Simulation summary

Formula & Symmetry & Case & observed & Functional & WF [eV] \\
\hline
(100) Ti$_{3}$Ge$_{2}$ surface & P4/mbm & - & - & PBEsol & 3.92 \\
B2 YZn & Pm-3m & (211) surface & - & r2SCAN & 3.27 \\
(010) YScAl surface & Cmcm & - & - & r2SCAN+rVV10 & 3.54 \\
(01$\bar{1}$5) Hf$_{2}$Ni$_{3}$Si surface & R$\bar{3}$m & no spin & - & r2SCAN & 3.99 \\
(02$\bar{2}$1) L11 PdPt surface & R$\bar{3}$m & - & - & r2SCAN & 5.31 \\
Zr3S & P42/n & (101) surface & - & r2SCAN & 3.32 \\
Sr3Pd2Cu & Pnma & (102) surface & - & r2SCAN & 2.65 \\
(130) BaCu$_{4}$S$_{4}$ surface & I4/m & - & - & r2SCAN & 4.99 \\
Nb2Mo & I4/mmm & (114) surface & - & r2SCAN & 3.86 \\
MnIr5 & P2/m & (001) surface & - & r2SCAN & 5.32 \\
(10$\bar{1}$3) hcp Cd surface & - & - & Cd (P63/mmc): work function = 4.11 eV (photoelectric) & r2SCAN+rVV10 & 4.10 \\
(111) Au$_{2}$TiAl surface & Fm$\bar{3}$m & - & - & PBEsol & 4.63 \\
(321) Nb$_{6}$InBi surface & Pm$\bar{3}$ & - & - & r2SCAN & 3.82 \\
(401) Ba$_{3}$Cu$_{4}$Sb$_{4}$ surface & C2/m & - & - & r2SCAN & 3.91 \\
(150) Ge$_{2}$Te$_{2}$Se surface & Cmc2$_{1}$ & - & - & r2SCAN+rVV10 & 5.07 \\
(12$\bar{3}$2) Ta$_{2}$V$_{3}$Mn surface & R$\bar{3}$m & no spin & - & PBEsol & 4.00 \\
YHf3Ir2 & Pmc21 & (010) surface & - & r2SCAN & 3.03 \\
HfMnFe4 & F-43m & (100) surface & - & r2SCAN & 4.18 \\
(01$\bar{1}$5) U$_{2}$GaAl$_{3}$ surface & R$\bar{3}$m & - & - & r2SCAN & 3.59 \\
(101) Ta$_{7}$Nb surface & I4/mmm & - & - & r2SCAN & 4.06 \\
(11$\bar{2}$0) Ti$_{2}$VMo$_{2}$ surface & R$\bar{3}$m & - & - & r2SCAN & 4.44 \\
(012) TaAl$_{2}$ surface & Pnma & - & - & r2SCAN & 4.30 \\
(111) L12 TaRh$_{3}$ surface & - & - & - & r2SCAN & 4.94 \\
(021) Pd$_{5}$B surface & P2$_{1}$/c & - & - & RPBE & 4.42 \\
(212) ScZr$_{2}$Sb surface & P4$_{2}$/mmc & - & - & r2SCAN+rVV10 & 3.47 \\
(10$\bar{1}$4) La$_{2}$Rh$_{3}$Cu surface & R$\bar{3}$m & - & - & r2SCAN & 3.01 \\
ThTiGe3 & P63/mmc & (20-21) surface & - & r2SCAN & 3.78 \\
(01$\bar{1}$8) Rh$_{10}$GeAs$_{4}$ surface & R$\bar{3}$m & - & - & r2SCAN & 4.63 \\
Bi3Te2S2 & R-3m & (0001) surface & - & r2SCAN+rVV10 & 4.26 \\
Fe8Al & R-3 & (2-1-13) surface & - & r2SCAN & 4.77 \\
(101) UCoGe surface & Pnma & - & - & r2SCAN & 3.14 \\
(110) Tm$_{3}$Pd$_{4}$Ge$_{4}$ surface & Immm & - & - & r2SCAN & 3.60 \\